Calculated properties

SrCu$_{4}$CS (P-6m2) was studied in r2SCAN meta-GGA, where its ρ$_{calc}$ equals 5.294 g/cm^3, its average distance from each atom to its closest neighbor equals 2.095 angstrom, its unit-cell edge length a equals 4.584 angstrom, its c equals 6.652 angstrom and its average distance from the Cu site to the atoms in its nearest-neighbour shell equals 2.746 angstrom.
Al$_{3}$CuNi$_{2}$ (P3m1) was studied in r2SCAN meta-GGA, where its C$_{33}$ equals 304.3 GPa, its C$_{44}$ equals 62.14 GPa, its ν$_{H}$ equals 0.311, its longitudinal sound velocity v$_{l}$ (polycrystalline) equals 6.197 km s⁻¹, its isotropic aggregate V$_{S}$ equals 3.244 km s⁻¹ and its Debye temperature Θ$_{D}$ from the average sound velocity equals 462.2 K.